EAM (force field) predicts that Fe₆PtPd (space group P4/mmm) (+1.2% shear strain between [100] and [001]) has a ΔE vs. the undeformed cell of 0.456 meV/atom and a shear stress component of 0.991 GPa. r2SCAN gives NbWTi₂O₈ (space group Pm) (-1.5% biaxial strain in the (001) plane, other dimensions held) a DOS within ~0.4 eV of E_F of 0.389 states/eV per atom and a direction-averaged in-plane stress σ_ip (positive for tension) of -8.434 GPa. GW (G0W0@PBE) gives MgZnTe₂ (space group P-4m2) a calculated E_g (direct) of 2.615 eV. PBE+D3(BJ) gives LiAgSe (space group F-43m) (on the lattice of LiAgS) an isotropic shear modulus μ (Hill approximation) of 13.76 GPa, a VRH Young's modulus of 39.37 GPa, a C11 of 111.2 GPa, a C12 of 86.03 GPa and a C44 of 14.60 GPa.